Calculated properties

1. gaseous Si(vinyl)2, name: divinylsilicon: binary-encounter-Bethe (BEB) theory on G0W0 levels//ωB97X-D3(BJ) (remark: not checked against measurements) total electron impact ionisation cross-section at 70 eV 14.5 Å², total electron impact ionisation cross-section at 100 eV 13.7 Å², total electron impact ionisation cross-section at 200 eV 10.4 Å², total electron impact ionisation cross-section at 500 eV 5.94 Å², total electron impact ionisation cross-section at 1000 eV 3.56 Å²
2. hydroxylated (101) face of α-cristobalite SiO2 with 4.9 OH nm⁻² present as single silanols, gain peak (mostly the antisymmetric deformation of CH3 bonded to Si) in the infrared difference spectrum (after less before, reacting groups only, field normal to the surface, 20 cm-1 line width) of the step Hf-O-H* + SiMe3(NMe2) → Hf-O-SiMe3* + HNMe2 (earlier: HfCl4 binds at O-H and loses Cl as HCl, then H2O replaces the grafted group's Cl with OH, releasing HCl (three times)), 1.6 nm² cell: r2SCAN+rVV10 (remark: not checked against measurements; the product may have lower forms) increase in IIR per cell, reported as one line of the same peak amplitude 3.0 km/mol